Computed values

At the hybrid DFT (HSE06) level, half-Heusler BiLuPd (F4̄3m) shows a computed E_g of 0.00 eV.
At the DFT (PBE) level, L12 NiPt₃ (111) (Pm3̄m) shows a surface formation energy of 1.60 J m-2.
At the DFT (r2SCAN) level, the Ni-In compound NiIn₄ (Cmmm) shows a formation energy per atom of -0.04 eV atom⁻¹.
According to hybrid DFT (HSE06), rubidium copper arsenide (Rb₃Cu₃As₂) (I4̄3m) has a computed E_g of 0.64 eV.
At the DFT (r2SCAN) level, erbium tantalum sulfide (ErTa₃S₆) (P6₃22) (remark: 4f moments left out) shows a magnetic moment per atom of 0.00 μ_B/atom.
At the DFT (r2SCAN) level, neptunium diantimonide (Cmce) shows a V/N of 28.8 Å^3/atom.
At the r²SCAN+rVV10 level, lanthanum gold arsenide (LaAuAs₂) (Pnma) shows a magnetic moment per atom of 0.00 μ_B/atom.
At the DFT (r2SCAN) level, the Sc-Ni-Sn compound Sc₃Ni₄Sn₃ (P3m1) shows a magnetic moment per atom of 0.00 μ_B/atom.
According to DFT (PBE), the (101̄0) facet of cerium boride (CeB₂) (P6/mmm) has a surface formation energy of 1.86 J m-2.
At the DFT (r2SCAN) level, matlockite-type yttrium oxychloride shows a high-frequency dielectric constant ε_∞ (r2SCAN) of 3.98.
At the DFT (r2SCAN) level, the (110) facet of strontium platinum antimonide (SrPt₂Sb₂) (P4/nmm) shows a surface formation energy of 0.68 J m-2.
According to DFT (r2SCAN), the Li-Ba-Pt compound LiBaPt (Pnma) has a magnetic moment per atom of 0.00 μ_B/atom.
At the DFT (PBE) level, the La-Y-Ir compound LaYIr₂ (Pmmn) shows a formation energy per atom of -0.69 eV atom⁻¹.
According to r²SCAN+U, KO₆TeV (Ima2) has a computed minimum vertical gap between the valence and conduction bands of 2.48 eV.
According to DFT (PBE), bismuth thorium nitride (BiTh₂N₂) (I4/mmm) has a magnetic moment per atom of 0.00 μ_B/atom.
According to the study of a defect (r²SCAN, against HSE06's band edges), the Hᵢ defect in B₂BeS₄ (I4̄) has a defect formation energy (DFE) with E_F at the center of the band gap, under defect-favoring growth conditions of 1.72 eV.
According to r²SCAN+rVV10, inverse perovskite Ba₃OSi has a mass per unit volume of 4.99 g/cm3, a decomposition energy ΔE_d (compound minus competing phases) of -32 meV per atom and a cohesive energy of the solid of 4.32 eV atom⁻¹.
According to DFT (r2SCAN), Cs5GdO4 (P21/m) (remark: the magnetic order is undecided) has a magnetic moment per atom of 0.70 μ_B/atom.
According to PBEsol, at the excited state's structure, CaF₄O₄P₂ (C2/c) has an energy depth of the 5d state of trivalent cerium below the conduction-band edge of 1.28 eV.
According to RPBE, Pt3Ge/Ir/Rh(111) at −2% strain, 150 °C has a centre of gravity of the d band of -2.82 eV, a minimum exchange energy with the second layer of 0.66 eV and an E_ads,CO of -0.844 eV.
According to our DFT code (PBE), cation-initiated MgCdTe₂ on In₂AsSb under +0% strain (remark: positive if it keeps its carrier in the second material) has a VBM offset of 0.988 eV and a CBM offset of 0.963 eV.
At the DFT (PBE) level, barium beryllium silicide (BaBeSi) (P6₃/mmc) shows a formation energy per atom of -0.17 eV atom⁻¹.
At the DFT (r2SCAN) level, Ge in −2.3% strained Si(001) in the presence of Sb (Δμ = −0.33 eV) shows a surface energy per unit area of 0.691 J m-2, a potential at the clearing threshold of -1.01 eV, a distance in chemical potential to a phase boundary of 0.68 eV and an energy of segregation of -0.0448 eV.
According to r²SCAN+rVV10, CaCu5-type Ir₅Th has a formation energy per atom of -0.43 eV atom⁻¹.
According to DFT (PBE), barium strontium silver germanide (BaSrAgGe₂) (Cmcm) has a magnetic moment per atom of 0.00 μ_B/atom.
According to our DFT code and PySCF (periodic CASCI), Cr³⁺:Rb₂NaGaF₆ has a ²E energy of 1.954 eV, a Stokes shift (4T2) of 0.412 eV and an emission energy of 1.412 eV.
According to DFT (r2SCAN), La3Ru7B2 (R-3m) has a maximum local moment m_max of 0.35 μ_B, a magnetic polarization J of 0.15 T, a magnitude of the spin polarisation of the Fermi-level density of states of 19 % and an energy gain of the FM state over the most stable alternative spin configuration of 5 meV per magnetic atom.
At the DFT (r2SCAN) level, nickel rhodium telluride (NiRh₂Te₄) (C2/m) shows a formation energy per atom of -0.36 eV atom⁻¹.
According to DFT (r2SCAN), the La-Rh compound LaRh (Cmcm) has a mass per unit volume of 8.50 g/cm3, a cohesive energy of the solid of 5.45 eV atom⁻¹ and a density of states at the Fermi level of 0.342 per eV per atom.
At the VASP (PBE) level, Au/Pd(100) (T = 350 K, F = 0.2 ML/s) shows a terrace migration energy E_m of 0.601 eV, a step-down barrier E_down of 0.497 eV, a log₁₀ of the island density N in cm⁻² of 12.66, an uncovered seed fraction at 1 ML of 3.22 % and an atoms entering the seed layer via the exchange mechanism of 0.0 %.
At the VASP (HSE06 single points, Freysoldt) level, threefold-coordinated oxygen vacancy adjacent to Ge in ZrO₂ at Δμ(O) = −3 eV shows a vertical trap depth of the first electron of 3.67 eV and a binding energy E_bind of 0.486 eV.
According to r²SCAN+rVV10, Ag₉GaS₄Te₂ (P2₁3) has a formation energy per atom of -0.24 eV atom⁻¹.